Calculations on rhombohedral Ba1 O3 Sb1 (#148) with r2SCAN meta-GGA yield a volume of 15.3 Å³ per atom. Calculations on orthorhombic C1 Ca4 N4 (#62) with r2SCAN meta-GGA yield a volume of 15.6 Å³ per atom. Calculations on tetragonal Be2 Rh2 Zn1 (#127) with r2SCAN meta-GGA yield a volume of 11.1 Å³ per atom. With r2SCANh, we obtain for monoclinic As8 O32 Sr3 V1 Zr4 (#5) a volume of 14.3 Å³ per atom. With r2SCAN meta-GGA, we obtain for hexagonal Cu2 Pt3 Sm1 (#191) a volume of 16.9 Å³ per atom. With r2SCAN meta-GGA, we obtain for Mo2Al (P-3m1) a volume of 15.3 Å³ per atom. Calculations on trigonal Cl2 N1 Sc2 (#164) with vdW-DF3-opt2 yield a volume of 16.9 Å³ per atom. Calculations on orthorhombic In2 Pt1 Sr1 (#63) with r2SCAN+rVV10 yield a volume of 24.1 Å³ per atom. Calculations on K5GeAs3 (Pnma) with r2SCAN meta-GGA yield a volume of 33.2 Å³ per atom. Calculations on tetragonal Al3 Cu1 P2 Se2 (#115) with r2SCAN meta-GGA yield a volume of 21.1 Å³ per atom. With r2SCAN meta-GGA, we obtain for orthorhombic Co1 Li1 N1 (#51) a volume of 10.7 Å³ per atom. With r2SCAN meta-GGA, we obtain for monoclinic Ag1 As2 Na2 (#12) a volume of 21.9 Å³ per atom.